DFT results

r²SCAN on HSE06 geometries gives the H<sub>i</sub>-Ca<sub>Al</sub> associate in corundum (Al<sub>2</sub>O<sub>3</sub>) (charge +1, spin 1/2, about C1 symmetry, nucleus: Al with 6 O at 1.85 to 1.98 Å, 1.87 Å from the atom with the most spin) a ²⁷Al quadrupolar coupling constant of -1.45 MHz and an atomic spin population (Voronoi partitioning) of -0.005 electrons.